Simulation summary

## one Zr atom on an ideal, vacancy-free InSe ML membrane (freestanding)
r2SCAN+rVV10 results
remark: not checked against measurements; may not be converged; the highest hop lies on one face, not in the crossing; a lower state that displaces an atom of the sheet isn't counted
barrier to pass through the sheet from its deepest site: 1.68 eV

## HfO2 (Pca21), Si on Hf's site next to a vacancy of O, charge +1, spin 1/2, on the O site with 4 Hf at a mean 2.18 Å, about C1 symmetry, nucleus: O with 4 Hf at 2.12 to 2.23 Å, 2.21 Å from the atom with the most spin
DD-PBE0 on HSE06 geometries results
remark: the electron may be partly the host's own
isotropic ¹⁷O hyperfine coupling a: -13.3 MHz
axial ¹⁷O hyperfine coupling b (A∥ = a + 2b): -3.92 MHz
quadrupole coupling eQVzz/h of ¹⁷O: -1.34 MHz
net spin on the atom (in its Voronoi cell): 0.060 electrons

## layered hexagonal (held flat) AlN with Mg on 12.5% of the cation sites and W on 4.17% of the cation sites, stress-free, one quasi-random Al40Mg6W2N48 cell
r2SCAN results
remark: not checked against measurements
lattice constant a: 3.335 Å
lattice constant c: 4.198 Å

## intermediate in the gas-phase ligand-exchange reaction RuOF4 + AlI3 → RuOF3I + AlFI2, singlet, with both the reactant and the product bonds
ωB97M-V//ωB97X-D3(BJ) results
remark: not checked against measurements
enthalpy at 298 K relative to the separated reactants: -145.4 kJ/mol

## zinc-blende GaAs (F-43m), As on Ga's site next to a vacancy of Ga, charge -2, spin 1/2, about Cs symmetry, nucleus: As with 4 As at 2.50 to 2.58 Å, part of the defect, 2.58 Å from the atom with the most spin
HSE06 results
remark: the isotropic part lacks core polarization; in a test radical the isotropic part was over 25% off the all-electron value
isotropic ⁷⁵As hyperfine coupling a: 2534 MHz
axial ⁷⁵As hyperfine coupling b (A∥ = a + 2b): 16.8 MHz

## diamond cubic Si (Fd-3m), Pt on Si's site next to interstitial Li, net spin 0 μB at charge +1 and 1 μB at charge 0
r2SCAN + one-dimensional multiphonon theory with HSE06 coupling results
remark: the spin is unsure; from an extrapolated curve; other routes probably dominate; such values missed their lab check badly, and real capture can be far faster
direct multiphonon capture cross-section at 300 K (electron capture at charge +1): 1.7e-20 cm²

## hexagonal NbSi2 (P6222), Ga_Nb
RPBE on r2SCAN geometries results
remark: not checked against measurements
solution energy (against bulk Ga and bulk Nb): 4.08 eV

## wurtzite ZnO with Li on 16.7% of the cation sites and Ga on 16.7% of the cation sites, stress-free, one quasi-random Zn32Li8Ga8O48 cell
r2SCAN+rVV10 results
remark: not checked against measurements
lattice constant a: 3.203 Å
lattice constant c: 5.126 Å